Computed values

| Compound | Space group | Functional | ΔEf [eV/atom] |
|---|---|---|---|
| scandium zirconium tantalum nitride (ScZrTa2N4) | #164 | r2SCAN | -1.67 |
| CuKSiTe3 | #198 | r2SCAN+rVV10 | -0.32 |
| La3CI6 | #2 | r2SCAN | -1.54 |
| platinum telluride (PtTe4) | #12 | r2SCAN+rVV10 | -0.16 |
| magnesium palladium oxide (MgPdO3) | #161 | r2SCAN+rVV10 | -1.55 |
| Nb-Ni-In compound Nb6NiIn | #200 | r2SCAN | -0.01 |
| strontium manganese oxide (SrMn2O3) | #71 | r2SCAN+U | -2.33 |
| samarium indium sulfide (SmInS3) | #11 | HSE06+D3 | -1.59 |
| Ta-Cu-Zn compound Ta2CuZn3 | #194 | r2SCAN | -0.10 |
| Ga8In4Zn2Li6Se12S5 | #156 | r2SCAN+rVV10 | -0.87 |
| Li-Pt compound Li2Pt3 | #194 | r2SCAN | -0.52 |
| Li2MgGeO4 | Pmn21 | r2SCAN | -2.36 |
| silver mercury niobium oxide (Ag3HgNbO4) | #1 | r2SCAN | -1.23 |
| chalcopyrite NaPN2 | - | r2SCAN | -0.80 |
| magnesium gallium selenide (MgGa4Se7) | #44 | r2SCAN | -0.80 |
| TlTi2C MAX phase | - | r2SCAN | -0.69 |